amorphous InGaZnO4, Ga atom (neighbours O at 1.79, 1.82, 1.94 and 2.06 Å; nearest metal Ga at 2.90 Å; 2.28 Å from the defect) at an O vacancy (charge +2; the missing O was bonded to 2 Ga and 1 Zn; nearest metals Zn at 1.6 Å, Ga at 2.3 Å, Ga at 2.3 Å, Ga at 2.6 Å and Ga at 3.2 Å) by HSE06 ΔSCF on r2SCAN geometries (remark: not checked against measurements; a learned potential made the glass; without the cell's charged background, about 0.2 eV higher per unit of positive charge) => Ga 2p core-level binding energy shift relative to the Ga average in the defect-free film 0.90 eV